Calculated properties

TM predicts that InZrAg in P63/mmc (on the lattice of MgZrAg) has a density of states N(E) averaged over approximately E_F ± 0.2 eV of 0.703 states/eV per atom.

PET-OMat-S (machine-learned potential) predicts that Mg6AlGe in P4/mmm has a polycrystalline shear modulus in the Voigt-Reuss-Hill approximation of 19.90 GPa, a Young's modulus (Voigt–Reuss–Hill average) of 51.45 GPa, an elastic stiffness c11 of 66.38 GPa, an elastic stiffness c12 of 31.55 GPa, an elastic stiffness c13 of 27.89 GPa and an elastic stiffness c33 of 65.13 GPa.

r2SCAN gives ScMo2Si2 in P4/mbm (on the lattice of ScNb2Si2) a density of states N(E) averaged over approximately E_F ± 0.2 eV of 0.649 states/eV per atom.

LDA gives rhombohedral CsInCl2 in #166 an incompressibility of 23 GPa.

HSE06 predicts that orthorhombic LaIrCu in #74 (remark: without LO-TO splitting) has a highest-frequency Γ mode without LO–TO splitting of 245 cm^-1.

AM05 gives CaZnIn5 in P4/mmm a theoretical band gap of 0.00 eV.

r²SCAN+D3(BJ) predicts that cubic indium monosulfide in #225 has a formation energy of -0.60 eV atom⁻¹. In the lab, InS (Pnnm) shows a formation enthalpy of -138.1 kJ/mol, or -0.7157 eV/atom (298.15 K).

PET-MAD-S 1.6 (machine-learned potential) gives orthorhombic strontium tungstate in #36 an average volume per atom of 13.4 Å^3/atom.

PBEsol predicts that tetragonal Cu2InBS4 in #82 has an average volume per atom of 17.1 Å^3/atom.

r2SCAN predicts that rhombohedral Zn5S2SeTe2 in #160 (remark: without LO-TO splitting) has a highest-frequency Γ mode without LO–TO splitting of 327 cm^-1.

PBEsol predicts that Rh3NiGa2 in P-3m1 has a lowest zone-center optical phonon frequency (negative if imaginary) of 102.4 cm^-1.

LDA predicts that Ga3Al2BAs6 in P3m1 (remark: doubtful: the gap is so narrow that the bands may be crossed or inverted) has a theoretical band gap of 0.10 eV.